Calculations on bis(ethylcyclopentadienyl)ruthenium adsorbed on a full inhibitor layer of butylphosphonic acid (bound by BuPO3H2 + OH* → PC4H10O3* + H2O; 3.4 per nm²) on a-MoO₃ with 4.1 OH/nm² (Mo native oxide model) (1.46 nm² cell) with HSE06-D3(BJ)//r2SCAN+rVV10 (remark: not checked against measurements; one patch of a glass that a learned potential made) yield a non-dissociative adsorption energy (negative if bound) of -0.63 eV.
Calculations on (cyclopentadienyl)tris(dimethylamido)zirconium adsorbed on a full inhibitor layer of butanethiol (bound by BuSH + OH* → C4H9S* + H2O; 3.3 per nm²), less one molecule per cell, on a-HfO₂ with an OH site density of 6.7 sites/nm² (1.19 nm² cell) with r2SCAN+rVV10 (remark: not checked against measurements; one patch of a glass that a learned potential made) yield a non-dissociative adsorption energy (negative if bound) of -1.01 eV.
With rev-vdW-DF2//r2SCAN+rVV10, we obtain for tetrakis(dimethylamido)hafnium adsorbed on a full inhibitor layer of (dimethylamino)trimethylsilane (bound by SiMe3(NMe2) → SiC5H14N* + ½ H2; 1.9 per nm²), less one molecule per cell, on bare c-TaN(100) (distorted) (1.54 nm² cell) (remark: not checked against measurements; its electronic state is in doubt; the ideal slab's distortion is peculiar to this cell) a non-dissociative adsorption energy (negative if bound) of -1.07 eV.
With r2SCAN+rVV10, we obtain for (cyclopentadienyl)tris(dimethylamido)zirconium adsorbed on a full inhibitor layer of (dimethylamino)trimethylsilane (bound by SiMe3(NMe2) → SiC5H14N* + ½ H2; 2.0 per nm²) on clean W(110) (1.48 nm² cell) (remark: not checked against measurements) a non-dissociative adsorption energy (negative if bound) of -0.77 eV.
Calculations on tricarbonyl(trimethylenemethane)ruthenium adsorbed on a full inhibitor layer of 3-hexyne (bound by hexyne + H* → C6H11*; 3.1 per nm²), less one molecule per cell, on TiN(111), with a full layer of O in the places of the next N, and H on one O in three (1.62 nm² cell) with rev-vdW-DF2//r2SCAN+rVV10 (remark: not checked against measurements) yield a non-dissociative adsorption energy (negative if bound) of -0.40 eV.
Calculations on bis(ethylcyclopentadienyl)ruthenium adsorbed on a full inhibitor layer of octylphosphonic acid (bound by OctPO3H2 → PC8H18O3* + ½ H2; 5.7 per nm²) on clean Ru(0001) (1.57 nm² cell) with optB88-vdW//r2SCAN+rVV10 (remark: not checked against measurements; includes a rearrangement of the surface) yield a non-dissociative adsorption energy (negative if bound) of -0.65 eV.
With r2SCAN+rVV10, we obtain for MoCl5 adsorbed on a full inhibitor layer of butanethiol (bound by BuSH + OH* → C4H9S* + H2O; 3.1 per nm²), less one molecule per cell, on a-Ta₂O₅ with an OH site density of 4.7 sites/nm² (1.27 nm² cell) (remark: not checked against measurements; one patch of a glass that a learned potential made; the slab has a lower form) a non-dissociative adsorption energy (negative if bound) of -1.50 eV.
With r2SCAN+rVV10, we obtain for tricarbonyl(1,3-cyclohexadiene)ruthenium adsorbed on bare Co(0001) (0.84 nm² cell) a non-dissociative adsorption energy (negative if bound) of -2.82 eV.
Calculations on H2 adsorbed on amorphous WO3 with 4.1 OH per nm² (a model of tungsten's native oxide), carrying the product of O-H* + Ru(acac)2(CO)2 → O-Ru(acac)(CO)2* + Hacac (1.46 nm² cell) with rev-vdW-DF2//r2SCAN+rVV10 (remark: not checked against measurements; one patch of a glass that a learned potential made; the precursor's own reaction is doubtful) yield a non-dissociative adsorption energy (negative if bound) of -0.08 eV.
Calculations on tetrakis(dimethylamido)hafnium adsorbed on a full inhibitor layer of (dimethylamino)trimethylsilane (bound by SiMe3(NMe2) + H* → SiC3H9* + C2H7N; 2.5 per nm²), less one molecule per cell, on amorphous Si2N2O with 1.7 NH2, 3.4 OH and 3.4 NH per nm² (1.18 nm² cell) with HSE06-D3(BJ)//r2SCAN+rVV10 (remark: not checked against measurements; one patch of a glass that a learned potential made; the slab has a lower form) yield a non-dissociative adsorption energy (negative if bound) of -0.92 eV.
Calculations on bis(ethylcyclopentadienyl)ruthenium adsorbed on a full inhibitor layer of aniline (bound by aniline → C6H6N* + ½ H2; 3.9 per nm²), less one molecule per cell, on clean Cu(100) (1.01 nm² cell) with rev-vdW-DF2//r2SCAN+rVV10 (remark: not checked against measurements; crowded by its periodic images) yield a non-dissociative adsorption energy (negative if bound) of -0.79 eV.
Calculations on tetrakis(dimethylamido)hafnium adsorbed on a full inhibitor layer of aniline (bound by aniline → aniline*; 1.3 per nm²), less one molecule per cell, on clean Ir(111) (1.59 nm² cell) with rev-vdW-DF2//r2SCAN+rVV10 (remark: not checked against measurements) yield a non-dissociative adsorption energy (negative if bound) of -2.46 eV.